DFT results

Calculations on 15R-ZnS (space group R3m) with PET-OMat-S (machine-learned potential) yield a total energy with respect to the P63mc structure (form 1) of 1.00 meV per atom. Calculations on 3C-SiC (space group F-43m) with PBEsol (remark: doubtful: it includes the strain energy of another functional's geometry) yield a total energy with respect to the P63mc structure (form 1) of 1.08 meV per atom.